First-principles data

Crystal & Space group & Case & Theory & Remark & Result \\
\hline
Sr2TaO4 & I4/mmm & +3% uniaxial strain along [100], other dimensions held & PET-MAD-S 1.6 (machine-learned potential) & - & strain energy per atom 10.05 meV/atom; uniaxial stress (tension positive) 7.079 GPa \\
monoclinic Pb3Sn3Se2Te4 & C2/m & - & TM & doubtful: it includes the strain energy of another functional's geometry & formation energy per atom -0.39 eV per atom \\